Crystal & System & Functional & Remark & Result \\
\hline
N-adatom 2×2 surface of GaN(0001), covered with H & reaction Al(CH3)3(g) + H* → Al(CH3)2* + CH4(g) (exchange with a surface group; the molecule's C atom bonds to the surface group's H atom, and the rest of the molecule stays on the surface) at a surface N adatom, A = 1.05 nm² per surface cell & r²SCAN+rVV10 & - & Bader charge of the reacting N atom at the transition state -1.71 e; Bader charge of the reacting H atom at the transition state 0.33 e; Bader charge of the reacting Al atom at the transition state 2.41 e; Bader charge of the reacting C atom at the transition state -0.58 e \\
a-Si₃N₄ with 4.3 NH₂/nm² and 4.3 NH/nm² & reaction N-H* + HfCl4 → N-HfCl3* + HCl at a full inhibitor layer of 2,2,6,6-tetramethyl-3,5-heptanedione (enol) (bound by Hthd + NH2* → C11H19O2* + NH3; 1.7 per nm²), A = 1.16 nm² per cell & r²SCAN+rVV10 & one patch of a glass that a learned potential made; the slab has a lower form & Bader charge of the reacting N atom at the transition state -2.15 e; Bader charge of the reacting H atom at the transition state 0.34 e; Bader charge of the reacting Hf atom at the transition state 2.50 e; Bader charge of the reacting Cl atom at the transition state -0.37 e \\
methylated a-SiO₂ slab modeling SiOCH, bearing 2.8 Si-CH₃ groups and 1.4 OH groups per nm² & reaction [C4H12NSi]* + Ru(chd)(CO)3 → [C4H12NSi]Ru(chd)(CO)2* + CO (Ru(chd)(CO)3 = tricarbonyl(1,3-cyclohexadiene)ruthenium) at a full inhibitor layer of bis(dimethylamino)dimethylsilane (bound by SiMe2(NMe2)2 + H* → SiC4H12N* + C2H7N; 0.7 per nm²), A = 1.45 nm² per cell & r²SCAN+rVV10 & an unconfirmed saddle; one patch of a glass that a learned potential made; the slab may have a lower form & Bader charge of the reacting N atom at the transition state -1.47 e; Bader charge of the reacting Ru atom at the transition state 0.80 e; Bader charge of the reacting C atom at the transition state 1.13 e \\
clean Ru(0001) surface & reaction [C6H6N]* + RuCpEt(CO)2 → [C6H6N]Ru(C5H5)Et(CO)* + CO (RuCpEt(CO)2 = dicarbonyl(cyclopentadienyl)(ethyl)ruthenium) at a full inhibitor layer of aniline (bound by aniline → C6H6N* + ½ H2; 1.9 per nm²), A = 1.57 nm² per cell & r²SCAN+rVV10 & - & Bader charge of the reacting N atom at the transition state -1.06 e; Bader charge of the reacting Ru atom at the transition state 0.88 e; Bader charge of the reacting C atom at the transition state 0.63 e \\